formula & space group & system & theory & remark & result \\
\hline
strontium hafnium nitride (SrHf$_2$N$_3$) & Immm & neutral Sr vacancy, relative to the pure elements, supercell of 30 atoms & r2SCAN & - & formation energy 1.36 eV \\
Cs$_4$AuHCl$_2$ & P2/m & substitutional Se on the Cl site (site 1 of 2), substitution level 1/8 & r2SCAN & - & cell length a 8.612 Å; b 4.954 Å; lattice parameter c 8.519 Å; mean distance between the dopant and its 6 nearest neighbours 3.682 Å; relative variation of the volume per atom 0.801 % \\
Y$_8$GaTe$_4$S$_3$ & R-3m & - & r2SCAN & - & cell length a 8.241 Å; lattice parameter c 21.05 Å \\
Nb$_2$Mo$_2$CN$_3$ & P2/m & substitutional O on the N site (site 2 of 3), substitution level 1/12 & PBEsol & - & ΔE$_{sub}$ -0.58 eV \\
magnesium cadmium sulfide (MgCdS$_2$) & Pna2$_1$ & (010) surface plane, 12.2 Å slab & TPSS & - & VBM depth below vacuum 6.35 eV \\
Fe$_2$PtNi intermetallic & R-3m & (11-20) surface plane, 7.8 Å slab & r2SCAN & - & DOS near E$_F$ (about ±0.2 eV) 0.822 states/eV per atom; spin polarisation near the Fermi level -55.15 %; max. atomic spin moment m$_s$ 3.284 μB \\
PdAu2Al6 & Immm & (001) surface, 12.6 Å film & r2SCAN+rVV10 & doubtful: it includes the strain energy of another functional's geometry & surface energy σ 1.46 J/m^2 \\
SrMgPd4Sn2 & R-3m & - & MACE-MPA-0 (machine-learned potential) & without LO-TO splitting & highest-frequency Γ mode without LO–TO splitting 284 cm-1 \\
La$_2$ScAg intermetallic & P4mm & neutral Ag vacancy, 32 atoms/cell & r2SCAN+SOC & - & DOS near E$_F$ (about ±0.4 eV) 1.384 states/eV per atom \\
Sc2ZrN2 & R-3m & (11-20) surface, 6.4 Å film & PBEsol & - & work function Φ 3.04 eV \\
hafnium titanium aluminum nitride (HfTi$_2$AlN) & Cmcm & - & SG4 & - & DOS near E$_F$ (about ±0.2 eV) 0.520 states/eV per atom \\
FeSi-type PdAl (110) & - & 3.4 Å slab & PBEsol & - & surface energy σ 1.84 J/m^2 \\
indium gallium selenide (InGaSe$_2$) & P4/mmm & - & HSE06 & doubtful & energy of mixing ΔE$_{mix}$ (reference states: InSe and GaSe, both in space group Fm-3m) 8.602 meV/atom \\
Sc2HfRu3 & P4/mmm & - & rev-vdW-DF2 & - & calculated energy gap 0.00 eV \\
scandium chromium carbide (Sc$_2$CrC$_2$) & C2/m & substitutional Co on the Cr site, substitution level 1/6 & LDA & doubtful: it includes the strain energy of another functional's geometry & ΔE$_{sub}$ -0.08 eV \\
Hf$_3$AuGa$_3$ intermetallic & C2/m & (100) surface plane, 9.6 Å slab & PBEsol & - & surface energy σ 1.84 J/m^2 \\
hexagonal YGaO3 & P63cm & - & SCAN+rVV10 & doubtful: it includes the strain energy of another functional's geometry & E$_{form}$ -3.10 eV per atom \\
chromium gallium fluoride (CrGaF$_4$) & C2/c & substitutional Si on the Ga site, substitution level 1/6 & HSE06 & - & calculated E$_{gap}$ (HOMO-LUMO) 1.552 eV; M$_{tot}$ per cell 19 μB; max. atomic spin moment m$_s$ 3.308 μB \\
barium scandium antimonide (Ba$_3$Sc$_2$Sb$_4$) & C2/m & neutral Sb vacancy (3-fold site), relative to the pure elements, supercell of 36 atoms & r2SCAN+D3(BJ) & doubtful: it includes the strain energy of another functional's geometry & formation energy 3.96 eV \\
calcium lanthanum titanium oxide (CaLaTi$_2$O$_6$) & R32 & neutral Ti vacancy, relative to the pure elements, supercell of 40 atoms & SevenNet-0 (machine-learned potential) & - & formation energy 3.11 eV \\
barium aluminum germanide (BaAlGe) & P6$_3$/mmc & substitutional Rb on the Ba site (site 1 of 2), substitution level 1/16 & PET-OMat-S (machine-learned potential) & - & ΔE$_{sub}$ 1.32 eV \\
Cd3ZnTe2Se2 & C2 & - & HSE06 & - & calculated energy gap 1.68 eV \\
CdZn$_3$S$_2$Se$_2$ (010) & Cm & 4.0 Å slab & HSE06 & - & calculated energy gap 3.43 eV \\
TiIr$_2$Ga intermetallic & P4/mmm & substitutional Sc on the Ti site, substitution level 1/8 & r2SCAN & - & DOS near E$_F$ (about ±0.4 eV) 0.372 states/eV per atom \\
Mn5FeNi4 & P4/m & neutral Fe-on-Mn antisite (8-fold site), 30-atom cell, from the pure elements & N12 & doubtful: it includes the strain energy of another functional's geometry & formation energy 0.32 eV \\
IrRh intermetallic & R-3m & substitutional Cu on the Ir site, substitution level 1/16 & HSE06 & - & DOS near E$_F$ (about ±0.4 eV) 0.774 states/eV per atom \\
barium cobalt silicide (BaCoSi$_2$) & Pmmn & (100) surface plane, 9.7 Å slab & vdW-DF3-opt1 & doubtful: it includes the strain energy of another functional's geometry & surface energy σ 1.28 J/m^2 \\
HgCN2 & P21/c & Bi substituting for Hg, 1 in 8 & LDA & doubtful: it includes the strain energy of another functional's geometry & ΔE$_{sub}$ 0.39 eV \\
Pd$_4$Ni$_5$ intermetallic & I4/mmm & (100) surface plane, 7.8 Å slab & PBEsol & - & surface energy σ 2.24 J/m^2 \\
Y5Ir4In & P4/mmm & neutral Ir vacancy (13-fold site), 40-atom cell, from the pure elements & PET-OMat-S (machine-learned potential) & - & formation energy 1.59 eV \\
Mo$_2$SSe$_3$ & Pmc2$_1$ & 2D slab, 2L & rVV10 & - & cleaving energy 0.48 J/m^2 \\
BaAuSn intermetallic & - & (11-20) thin film, approximately 12 Å thick, with Ge on the outermost Sn sites & r2SCAN & - & DOS near E$_F$ (about ±0.2 eV) 0.591 states/eV per atom \\